DFT results

Compound  Space group  System  Theory  Result
CsK4CuO2Se  P4/mmm  -1.5% uniaxial strain along [001]  r2SCAN  wavenumber of the lowest-lying optical phonon at the Brillouin zone centre (negative if imaginary) 51.78 cm⁻¹; orientationally averaged electronic relative permittivity εr,∞ 3.205; static refractive index n(0) averaged over directions 1.790
ZnTa2N4  Fd-3m  -  PBEsol  wavenumber of the lowest-lying optical phonon at the Brillouin zone centre (negative if imaginary) -149.2 cm⁻¹
Sn2PbSi  P3m1  -  PET-MAD-S 1.6 (machine-learned potential)  wavenumber of the lowest-lying optical phonon at the Brillouin zone centre (negative if imaginary) 24.12 cm⁻¹
NbPtCu4  F-43m  (110) plane strained biaxially by -1.6%  PBEsol  wavenumber of the lowest-lying optical phonon at the Brillouin zone centre (negative if imaginary) 98.77 cm⁻¹
RuAg4  R-3m  -  r2SCAN  wavenumber of the lowest-lying optical phonon at the Brillouin zone centre (negative if imaginary) 41.13 cm⁻¹
BaLaMg2  P4/mmm  -  HSE06  wavenumber of the lowest-lying optical phonon at the Brillouin zone centre (negative if imaginary) -31.04 cm⁻¹
W2CuNi  Pmm2  -  SevenNet-l3i5 (machine-learned potential)  wavenumber of the lowest-lying optical phonon at the Brillouin zone centre (negative if imaginary) -34.02 cm⁻¹
Ti3Li  P4/mmm  -  MACE-MPA-0 (machine-learned potential)  wavenumber of the lowest-lying optical phonon at the Brillouin zone centre (negative if imaginary) 121.2 cm⁻¹